{"formula": "InAs", "sg": "Pa-3", "xc": "HSE", "calculated band gap [eV]": 0.00, "observed": "InAs (phase not stated): band gap = 0.36 eV (300 K, thermal band gap)"}
{"formula": "W2MoS4Se2", "sg": "P3m1", "case": "+1% uniaxial strain along [0001]", "xc": "GFN1-xTB (tight binding)", "average volume per atom [Å3/atom]": 17.9}
{"formula": "aluminum(II) oxide (AlO)", "sg": "F-43m", "xc": "GGA-PBE", "electronic density of states near the Fermi level (within about 0.4 eV) [states/eV per atom]": 0.370}
{"formula": "TiSi", "sg": "Cmmm", "case": "+1.5% biaxial strain in the (001) plane", "xc": "LDA", "remark": "without LO-TO splitting", "highest-frequency Γ mode without LO–TO splitting [cm-1]": 370}